DFT results

At the PET-OMat-S (machine-learned potential) level, Li<sub>2</sub>BiNbO<sub>6</sub> (lithium bismuth niobium oxide) (Amm2) (+3% uniaxial strain parallel to [010]) shows a mean atomic volume of 15.7 Å³/atom. At the DFT (PBE) level, CoMo (Pm-3m) shows a calculated density of 9.517 g cm⁻³, an average distance from each atom to its closest neighbor of 2.599 Å, a cell parameter a of 3.001 Å and a ⟨d<sub>NN</sub>⟩ (Mo site, 8-fold coordination) of 2.599 Å. According to HSEsol, a freestanding sheet of ZrTe<sub>2</sub> (zirconium telluride) (remark: doubtful: this k-mesh is coarse for a metal) has a work function φ of 4.95 eV. At the DFT (PBEsol) level, TiCu intermetallic (P-6m2) ((0001)-plane biaxial strain: -1.6%) shows a mean density of states in a window of roughly ±0.2 eV centred on E<sub>F</sub> of 0.985 states/eV per atom, a mean carrier speed at the Fermi energy of 3.153 10⁵ m/s and an average of the two in-plane principal stresses (tension taken as positive) of -3.856 GPa. At the DFT-LDA level, SnCdO2 (P4mm) (on the lattice of SnMgO2) shows a hole conductivity effective mass (directional harmonic mean) of 0.992 m0. According to DFT (PBEsol), LaAgO<sub>2</sub> (lanthanum silver oxide) (P-6m2) has a mean atomic volume of 17.7 Å³/atom. According to DFT (PBEsol), LiWRu<sub>2</sub> intermetallic (Fm-3m) has a compression modulus of 244 GPa. According to DFT (PBE), cubic La<sub>2</sub>O<sub>3</sub> (Ia-3) has a cell parameter a of 11.42 Å, a calculated density of 5.814 g cm⁻³, an average distance from each atom to its closest neighbor of 2.430 Å and a min. NN distance for La of 2.427 Å. Measurements on it find a = 11.286 Å (cubic, powder, 298 K, minority phase in V-Fe-Ti-Cr-La alloy, 2 at% La, XRD Rietveld refinement) and a density of 5.898 g/cm³ (cubic).